| compound | space group | method | remark | hole mass (harmonic mean over directions) [m_e] |
|---|---|---|---|---|
| Ga₂GeSiO₇ | No. 8 | rSCAN | doubtful | 2.118 |